First-principles data

LDA gives ReTe2 [P-3m1, trigonal] (remark: doubtful: it includes the strain energy of another functional's geometry) an energy relative to the trigonal prismatic (2H) structure of 124.3 meV/atom.